Formula & Symmetry & Method & E_form [eV per atom] \\
\hline
Cu3InO2 & R-3m & MACE-MPA-0 (machine-learned potential) & -0.53 \\